DFT results

According to DFT (r2SCAN), AgScSnS4 in Imma has an Ag RMS displacement per axis at 0 K of 0.049 Å, a Sc RMS displacement per axis at 0 K of 0.051 Å, a Sn RMS displacement per axis at 0 K of 0.039 Å and a S RMS displacement per axis at 0 K of 0.052 Å. At the DFT (r2SCAN) level, TaO(AsO4) in P4/n, no. 85 shows a Ta RMS displacement per axis at 0 K of 0.027 Å, an As RMS displacement per axis at 0 K of 0.034 Å and an O RMS displacement per axis at 0 K of 0.058 Å. At the r2SCAN+rVV10 level, CaYAgSe3 in P2_1/m, no. 11 shows an Ag RMS displacement per axis at 0 K of 0.047 Å, a Ca RMS displacement per axis at 0 K of 0.058 Å, an Y RMS displacement per axis at 0 K of 0.040 Å and a Se RMS displacement per axis at 0 K of 0.043 Å. According to DFT (r2SCAN), SrCeO3 in Pnma has a Sr RMS displacement per axis at 0 K of 0.043 Å, a Ce RMS displacement per axis at 0 K of 0.031 Å and an O RMS displacement per axis at 0 K of 0.065 Å. According to DFT (r2SCAN), Mg3SiO4F2 norbergite has a Mg RMS displacement per axis at 0 K of 0.049 Å, a Si RMS displacement per axis at 0 K of 0.040 Å, an O RMS displacement per axis at 0 K of 0.052 Å and a F RMS displacement per axis at 0 K of 0.058 Å. At the DFT (r2SCAN) level, gadolinium oxide in R-3c, no. 167 shows a Gd RMS displacement per axis at 0 K of 0.031 Å and an O RMS displacement per axis at 0 K of 0.057 Å. At the r2SCAN+rVV10 level, Ca5SnSe6 in C2/m, no. 12 shows a Ca RMS displacement per axis at 0 K of 0.052 Å, a Sn RMS displacement per axis at 0 K of 0.043 Å and a Se RMS displacement per axis at 0 K of 0.044 Å. At the DFT (r2SCAN) level, Sr3MgGeN4 in Pnna, no. 52 shows a Sr RMS displacement per axis at 0 K of 0.041 Å, a Mg RMS displacement per axis at 0 K of 0.050 Å, a Ge RMS displacement per axis at 0 K of 0.035 Å and a N RMS displacement per axis at 0 K of 0.059 Å. At the r2SCAN+U level, YVO3 in Pnma shows an Y RMS displacement per axis at 0 K of 0.036 Å, a V RMS displacement per axis at 0 K of 0.036 Å and an O RMS displacement per axis at 0 K of 0.053 Å. According to r2SCAN+U, V2Si2O7 in P-1 has a V RMS displacement per axis at 0 K of 0.038 Å, a Si RMS displacement per axis at 0 K of 0.040 Å and an O RMS displacement per axis at 0 K of 0.056 Å. According to DFT (r2SCAN), SrCuP in P6_3/mmc, no. 194 has a Sr RMS displacement per axis at 0 K of 0.042 Å, a Cu RMS displacement per axis at 0 K of 0.046 Å and a P RMS displacement per axis at 0 K of 0.050 Å. At the r2SCAN+U level, Li8CoO6 in P6_3cm, no. 185 shows a Li RMS displacement per axis at 0 K of 0.080 Å, a Co RMS displacement per axis at 0 K of 0.038 Å and an O RMS displacement per axis at 0 K of 0.058 Å. At the DFT (r2SCAN) level, manganese thiogallate in C2/c, no. 15 shows a Mn RMS displacement per axis at 0 K of 0.054 Å, a Ga RMS displacement per axis at 0 K of 0.044 Å and a S RMS displacement per axis at 0 K of 0.053 Å. At the r2SCAN+U level, kutnahorite (CaMn(CO3)2) shows a Ca RMS displacement per axis at 0 K of 0.050 Å, a Mn RMS displacement per axis at 0 K of 0.045 Å, a C RMS displacement per axis at 0 K of 0.052 Å and an O RMS displacement per axis at 0 K of 0.063 Å. At the DFT (r2SCAN) level, Ba4Mg(CN2)4F2 in P2_1/c, no. 14 shows a Ba RMS displacement per axis at 0 K of 0.039 Å, a Mg RMS displacement per axis at 0 K of 0.055 Å, a C RMS displacement per axis at 0 K of 0.058 Å, a N RMS displacement per axis at 0 K of 0.069 Å and a F RMS displacement per axis at 0 K of 0.066 Å. At the DFT (r2SCAN) level, Ba4IrO6 in R-3c, no. 167 shows a Ba RMS displacement per axis at 0 K of 0.037 Å, an Ir RMS displacement per axis at 0 K of 0.028 Å and an O RMS displacement per axis at 0 K of 0.060 Å. According to r2SCAN+rVV10, ordered Mg0.8Zn0.2Se in R3m, no. 160 has a Mg RMS displacement per axis at 0 K of 0.060 Å, a Zn RMS displacement per axis at 0 K of 0.050 Å and a Se RMS displacement per axis at 0 K of 0.046 Å. At the DFT (r2SCAN) level, mcbirneyite (copper(II) orthovanadate) shows a Cu RMS displacement per axis at 0 K of 0.046 Å, a V RMS displacement per axis at 0 K of 0.039 Å and an O RMS displacement per axis at 0 K of 0.061 Å. According to DFT (r2SCAN), Sr7Ru4O19 in C2/m, no. 12 has a Sr RMS displacement per axis at 0 K of 0.042 Å, a Ru RMS displacement per axis at 0 K of 0.031 Å and an O RMS displacement per axis at 0 K of 0.062 Å. According to DFT (r2SCAN), Sr3Ga3Ge2SbO14 in P321, no. 150 has a Sr RMS displacement per axis at 0 K of 0.041 Å, a Ga RMS displacement per axis at 0 K of 0.038 Å, a Ge RMS displacement per axis at 0 K of 0.036 Å, a Sb RMS displacement per axis at 0 K of 0.030 Å and an O RMS displacement per axis at 0 K of 0.059 Å. According to DFT (r2SCAN), V3Se4 in C2/m, no. 12 has a V RMS displacement per axis at 0 K of 0.044 Å and a Se RMS displacement per axis at 0 K of 0.039 Å. At the DFT (r2SCAN) level, Sc8N5 in R-3m shows a Sc RMS displacement per axis at 0 K of 0.041 Å and a N RMS displacement per axis at 0 K of 0.054 Å. At the DFT (r2SCAN) level, orthorhombic LaInO3 in Pnma shows a La RMS displacement per axis at 0 K of 0.034 Å, an In RMS displacement per axis at 0 K of 0.032 Å and an O RMS displacement per axis at 0 K of 0.060 Å. At the r2SCAN+U level, MnInGaF6 in P312, no. 149 shows a Mn RMS displacement per axis at 0 K of 0.052 Å, an In RMS displacement per axis at 0 K of 0.057 Å, a Ga RMS displacement per axis at 0 K of 0.046 Å and a F RMS displacement per axis at 0 K of 0.072 Å.